First-principles data

Calculations on the Zr-Ag compound Zr2Ag3 [P4/nmm, No. 129] with GGA-PBEsol yield a frequency of the lowest Γ-point optical mode (negative values denote imaginary frequencies) of 56.40 1/cm.
With r²SCAN+rVV10, we obtain for Hg1 S3 Sn1 Te2 Zn3 [Cm, No. 8] a volume of 25.4 Å^3/atom.
With r²SCAN, we obtain for the V-Ag compound V3Ag2 [I4/mmm, No. 139] (remark: without LO-TO splitting) an ω_max(Γ) of 304 1/cm.
Calculations on the Ba-Au-In compound Ba2AuIn3 [Cm, No. 8] with r²SCAN yield a shortest In–X distance (X in the first shell) of 2.909 Å and a longest center-to-vertex distance in the In coordination polyhedron of 3.229 Å.
Calculations on the barium calcium hafnium oxide BaCa5HfO8 [Immm, No. 71] with r²SCAN (remark: doubtful) yield a hole conductivity effective mass (directional harmonic mean) of 1.033 mₑ.
Calculations on davemaoite (calcium metasilicate) [Pm-3m, No. 221] (+4.5% (110) biaxial strain) with optPBE-vdW yield an energy difference ΔE with respect to the unstrained lattice of 53.51 meV/atom and an average in-plane stress (tensile positive) of 18.99 GPa.
With HSE06+D3(BJ), we obtain for Ga4TeSe2S [Pm] a formation enthalpy of -0.62 eV atom⁻¹.
Calculations on the lanthanum gold silver germanide LaAuAgGe2 [I-4m2, No. 119] with r²SCAN+D3(BJ)-ATM yield a formation enthalpy of -0.60 eV atom⁻¹.
Calculations on the Ta-Ti-W-Mo compound TaTi2W2Mo [Amm2, No. 38] with r²SCAN yield a room-temperature resistivity of 23.7 micro-ohm cm.
With PET-OMat-S (machine-learned potential), we obtain for As3 Ga2 In4 Sb3 [P3m1, No. 156] (-1% axial strain in the [1-100] direction) (remark: without LO-TO splitting) an ω_max(Γ) of 227 1/cm.
With r²SCAN, we obtain for MgAgBr3 [R-3] a formation enthalpy of -1.30 eV atom⁻¹.
Calculations on the cobalt aluminum germanide Co3Al2Ge [Cmmm, No. 65] with HSE06 yield a formation enthalpy of -0.36 eV atom⁻¹.